Computed values

Task: estimate the r²SCAN+rVV10 result for the etch step *NH + HI(g) → I (on 1 Ga) + *NH-H (HI splitting its H-I bond) on GaN(10-10) surface with one terminal Ga-F bond per top-layer Ga and one terminal N-H bond per top-layer N (0.99 nm² surface cell).
Answer: ZPE(TS) − ZPE(adsorbed reactant) -0.06 eV, zero-point vibrational energy (ZPVE) contribution to the transition state energy relative to isolated reactants -0.03 eV, vibrational zero-point correction to ΔE_ads of the unreacted molecule 0.03 eV and ZPE(product) − ZPE(separated reactants) 0.16 eV